Simulation summary

Calculations on neutral antisite niobium on the ruthenium sublattice in NbMnRuIr in F4̄3m, No. 216 (32-atom cell, from the pure elements) with DFT-r2SCAN yield a defect formation energy of 0.86 eV.

With PET-OMAD-S+D3(BJ) (machine-learned potential), we obtain for phosphorus substituting for sulfur (site 2 of 6) in ordered WS₁.₅Te₀.₅ in P3m1, No. 156 (1 in 18) a substitutional energy of 1.28 eV.